Simulation summary

ZrAgSi (I4/mmm, #139) / MACE-MPA-0 (machine-learned potential) / lowest optical phonon at the zone centre (negative if imaginary) 80.79 cm⁻¹
SnGe3S4 (Pmmm, #47), 0.5 GPa / DFT (PBEsol) / density of states within about 0.2 eV of the Fermi level 0.040 states/eV per atom
AlGaSSe2 (P1, #1) / DFT (PBEsol) (remark: doubtful) / mean electron effective mass 0.43 m_e
InN (P42/mnm), -0.5% biaxial strain in the (001) plane / DFT (LDA) / calculated band gap 0.0 eV; vs experimental value: unstrained InN (phase not stated): band gap 0.7 eV (typical value)
SrZrF6 (strontium hexafluorozirconate) (R-3, #148) / GAM (remark: doubtful) / mean electron effective mass 3.96 m_e
N (elemental nitrogen) (Immm, #71), 4.5 GPa / LAK (remark: doubtful) / hole mass (harmonic mean over directions) 3.106 m_e
CH7P7Se4 (Pc, #7) / rVV10 / bulk modulus 14 GPa
Ru4CuAl5 (P4/mmm) / BLYP / density of states within about 0.2 eV of the Fermi level 0.595 states/eV per atom
ScInGaAlAs4 (Pm), at 1 GPa / PET-OMAD-S (machine-learned potential) / volume 25 Å³/atom
Cu2SnTe3 (Imm2), +1% biaxial strain in the (010) plane / HISS (remark: doubtful) / calculated band gap 0.5 eV
Ta7Ni (I4/mmm, #139) / BEEF-vdW / density of states within about 0.2 eV of the Fermi level 0.777 states/eV per atom
CdGaAlSe3Te (P1, #1) / MS2 (remark: doubtful: it includes the strain energy of another functional's geometry) / formation energy -0.7 eV/atom
Al3PAs2 (I-4m2, #119), in the unit cell of Ga3PAs2 / SevenNet-0+D3(BJ) (machine-learned potential) / lowest optical phonon at the zone centre (negative if imaginary) 98.49 cm⁻¹
NaGeBiTe3 (P3m1, #156) / hybrid DFT (HSE06) / formation energy -0.4 eV/atom
CaLa2ZrO6 (R-3, #148) / hybrid DFT (HSE06) / lattice constant a 5.980 Å / lattice constant c 14.46 Å / density 5.619 g/cm³ / mean distance to the nearest neighbour 2.169 Å
Ni7Pb (P-6m2, #187) / AM05 (remark: doubtful: it includes the strain energy of another functional's geometry) / formation energy 0.2 eV/atom